First-principles data

Calculations on YMg3Ni8 [R3m] with DFT (r2SCAN) yield an average atomic basin volume of yttrium from Bader analysis of 14.1 Å3, an average atomic basin volume of magnesium from Bader analysis of 5.7 Å3 and an average atomic basin volume of nickel from Bader analysis of 16.2 Å3.

Calculations on GaSnO(BO3) [Pnma] with DFT (r2SCAN) yield a conduction-band effective mass of 0.84 m_0.